formula; space group; case; method; theoretical lowest direct bandgap [eV]
Cd5STe4; R3m; +1.6% uniaxial strain along [1-100]; MN12-SX; 1.006
CsRb2KF4; Imm2; on the lattice of CsRb2AgF4; DFT-HSE06; 6.754